First-principles data

[DLPNO-CCSD(T)/CBS//B3LYP-D4 plus ωB97M-V/SMD solvation] oxidation of the Si–Sn bond in the SiGeSn cluster model SiH2(OH)-SnH3 by H2O2 in aqueous solution, stepwise oxidation mechanism, 3 additional explicit waters, etchant concentration 1 mol/L (remark: this method missed its lab check; the change with temperature is unreliable; a lower path may exist): log10(k_Eyring/s⁻¹) per bond at 80 °C with 1 mol/L etchant = -1.7
[r²SCAN + Boltzmann transport with a constant mean free path] intermetallic Au2Al (Pnma), relaxed using the r2SCAN functional, b the shortest axis and c the longest (remark: this method missed its lab check): apparent carrier concentration from the magnitude of the mean Hall coefficient at 295 K = 2.18 ×10²² cm⁻³, Hall-effect mobility at 295 K per nm of carrier mean free path = 1.91 cm²/Vs
[rev-vdW-DF2] B–O bond scission of BO* to B* + O* over the Si termination of NiSi2(111) (remark: not checked against measurements): reaction energy at infinite separation of the adsorbed species = 1.80 eV
[rev-vdW-DF2] MoO2Cl2* dissociation to MoO2Cl* + Cl* on CH3/Mo(110) with 7.1 CH3 species/nm², surface cell area 1.12 nm² (remark: this method missed its lab check on clean surfaces' barriers; the layer rearranges into a higher form than its reference, and a lower one may exist): activation energy from the adsorbed reactant = 0.26 eV, TS energy vs. gas-phase reactant = -2.54 eV, transition-state energy relative to that on the clean surface, both referenced to the gas phase = 1.95 eV
[r²SCAN-D4//ωB97X-D3(BJ)] bimolecular oxidative-addition reaction between PtCl2(CO)2(g) and H2(g) producing PtH2Cl2(CO)2(g) (remark: the same calculation in ωB97M-V missed its lab check on activation energies): activation enthalpy at 298 K relative to the separated reactants on the singlet surface = 142.4 kJ/mol
[DFT (r2SCAN)] m-ZrO2, Mg-on-Zr substitution, q = -2: d(Mg–O) for the 4th nearest O atom = 2.20 angstrom, k_stretch(Mg–O) for the 4th nearest O = -0.4 eV/Å², d(Mg–O) for the 5th nearest O atom = 2.25 angstrom, k_stretch(Mg–O) for the 5th nearest O = -1.0 eV/Å², d(Mg–O) for the 6th nearest O atom = 2.26 angstrom, k_stretch(Mg–O) for the 6th nearest O = -0.8 eV/Å²
[B2GP-PLYP-D3(BJ)//ωB97X-D3(BJ)] gaseous PCl2(NEtMe), name: dichloro(ethylmethylamino)phosphine (remark: not checked against measurements; the ion is at best metastable): adiabatic ionization energy = 8.44 eV
[rev-vdW-DF2] surface reaction NH2* + O* → NH* + OH* on the Si-terminated (112) surface of tetragonal MoSi2 (remark: this method missed its lab check; a much lower path may exist): E_act vs. separately adsorbed reactants = 1.10 eV